{"formula": "Ca and Ti co-doped wurtzite GaN (8.33% and 8.33% of cation sites, respectively)", "case": "(0001) film, -2% biaxial strain, one Ga40Ca4Ti4N48 SQS, single-domain", "xc": "DFT-PBEsol", "remark": "the same calculation in r2SCAN+rVV10 missed its lab check", "d33,f along the film normal [pm/V]": 2.69}